At the mBEEF level, the (100) surface of YCu2Ga2 (P4/nmm) (6.1 Å film) shows a theoretical band-gap energy of 0.00 eV.